orthorhombic HgMgS2 (Pna21) / HSE / unit cell dimension a: 7.110 angstrom / b: 8.171 angstrom / unit-cell edge length c: 6.676 angstrom / ρ: 4.949 g/cm3 / mean NN distance: 2.477 angstrom / minimum atomic pair distance r_min: 2.449 angstrom
CaC4O4 (I41/amd), (110) surface, 4.9 Å film / r²SCAN / conduction band minimum below the vacuum level: 3.05 eV
wolframite-type MgMoO4, Si on the O site (next to 1 Mg and 2 Mo), on 1 of 16 sublattice sites / r²SCAN / theoretical HOMO-LUMO gap: 0.438 eV
Pt4NiCu5 (C2/m), (110) surface, 10.9 Å film / optPBE-vdW (remark: doubtful: it includes the strain energy of another functional's geometry) / surface energy per unit area: 1.92 J m⁻²